Formula	Space group	Case	Functional	Strain energy per atom [meV atom⁻¹]	Longitudinal stress in uniaxial tension (+) or compression (−) [GPa]
Sr3HfTiO7	I4mm	under uniaxial strain of +1.5% in the [001] direction	PBEsol	2.073	3.373